Computed values

DFT-r2SCAN gives orthorhombic NaGe<sub>2</sub>N<sub>3</sub> (Cmc2<sub>1</sub>) a density of 4.76 g/cm^3, an energy relative to the most stable decomposition products of -124 meV per atom and a cohesive energy of 4.19 eV atom⁻¹.
r2SCAN+rVV10 predicts that monoclinic HgCd<sub>2</sub>Se<sub>3</sub> (Cc) has a density of 6.41 g/cm^3, an energy relative to the most stable decomposition products of 12 meV per atom and a cohesive energy of 2.47 eV atom⁻¹.
DFT-r2SCAN predicts that tetragonal V<sub>2</sub>Si (I4/mcm) has a density of 5.49 g/cm^3, an energy relative to the most stable decomposition products of 112 meV per atom, a cohesive energy of 5.14 eV atom⁻¹ and a density of states at the Fermi energy of 0.82 per eV per atom. Experiment gives V2Si (phase not stated) a density of 5.48 g/cm³ (288 to 298 K).
DFT-r2SCAN predicts that trigonal ZrNi<sub>3</sub>Ga<sub>2</sub> (P-3m1) has a density of 8.24 g/cm^3, an energy relative to the most stable decomposition products of 52 meV per atom, a cohesive energy of 4.69 eV atom⁻¹ and a density of states at the Fermi energy of 0.54 per eV per atom.